Hf$_{4}$N$_{5}$Sc [I4/m], wavelength: 633, thickness: 10 by r²SCAN, from the optical spectrum → plasma frequency of the Drude term 7.84 eV
2H-TaS2 [P63/mmc] by r²SCAN+rVV10 → theoretical density 6.96 g/cm³, E$_{compound}$ − E$_{competing}$ phases -18 meV atom⁻¹, crystal binding energy relative to isolated atoms 6.05 eV/atom [experimental value: density 6.86 g/cm³ (hexagonal); TaS2 (phase not stated): cohesive energy 5.87 eV per atom]
AlCu$_{2}$Hf$_{4}$ [Cmmm] by r2SCAN → net magnetization 0.00 Bohr magnetons per atom
FMnN$_{4}$Zn$_{4}$ [I-4] by r²SCAN+rVV10 → computed lowest direct bandgap 1.30 eV
Ir$_{2}$Mn [P4/mmm] by r2SCAN → theoretical density 17.60 g/cm³, E$_{compound}$ − E$_{competing}$ phases 22 meV atom⁻¹, crystal binding energy relative to isolated atoms 6.13 eV/atom, DOS at the Fermi level 0.66 per eV per atom
CsIn4I5 [R-3m] by HSE06 → computed E$_{g}$ 1.84 eV
CaMnSi [P4/nmm] by r2SCAN → theoretical density 3.29 g/cm³, crystal binding energy relative to isolated atoms 3.85 eV/atom
Li2CrO3 [P21/m] by r²SCAN+U → maximum atomic magnetic moment μ$_{max}$ 1.57 μ_B, μ$_{0M}$ 0.00 T, energetic preference for ferromagnetism over the lowest-lying alternative ordering -2 meV per magnetic atom
Eu$_{2}$Pd$_{2}$RhSi$_{3}$ [Amm2] by r2SCAN → cell volume per atom 18.8 Å³/atom
Co$_{2}$H$_{10}$Ti$_{3}$ [I4/mmm] by r2SCAN → maximum atomic magnetic moment μ$_{max}$ 1.15 μ_B, μ$_{0M}$ 0.00 T, unsigned degree of spin polarisation at E$_{F}$ 0.0 %, energetic preference for ferromagnetism over the lowest-lying alternative ordering -31 meV per magnetic atom
ordered Cd$_{0.5}$Zn$_{0.5}$Te [I-42d] by HSE06 → computed E$_{g}$ 1.81 eV
LaMoNaNiO$_{6}$ [R3] by r²SCAN+U → maximum atomic magnetic moment μ$_{max}$ 1.69 μ_B, μ$_{0M}$ 0.00 T, energetic preference for ferromagnetism over the lowest-lying alternative ordering -15 meV per magnetic atom
B$_{10}$Gd$_{3}$Zr$_{2}$ [P6/mmm] by PBE → bulk modulus B 184 GPa
Dy$_{2}$S$_{2}$Se [Pnma] by PBE (remark: 4f levels left out) → computed lowest direct bandgap 1.67 eV
CaGeO$_{5}$Ti [C2/c] by r²SCAN+U → cell volume per atom 12.1 Å³/atom
Mo$_{3}$Nb$_{2}$O$_{14}$ [Cm] by r²SCAN+U → cell volume per atom 14.1 Å³/atom
Rb2HgF4 [I4/mmm] by r2SCAN → ε$_{∞}$ (r2SCAN) 2.38
Os2ReO6 [P21/c] by r2SCAN → cell volume per atom 10.8 Å³/atom
C$_{2}$Nb$_{3}$Re$_{4}$Ti [P4mm] by r2SCAN → bulk modulus B 287 GPa
F$_{17}$Mn$_{6}$Rb$_{5}$ [Immm] by r²SCAN+U → maximum atomic magnetic moment μ$_{max}$ 4.23 μ_B
Eu(OH)$_{2}$·H$_{2}$O [Pmc2$_{1}$] by PBE → net magnetization 0.87 Bohr magnetons per atom
YAgS2 [R3m] by HSE06 → computed E$_{g}$ 2.67 eV
Cr$_{3}$S$_{6}$Ti [Cmc2$_{1}$] by r2SCAN → net magnetization 0.00 Bohr magnetons per atom
Al$_{2}$Ge$_{2}$Mg [P-3m1] by r2SCAN → computed E$_{g}$ 0.00 eV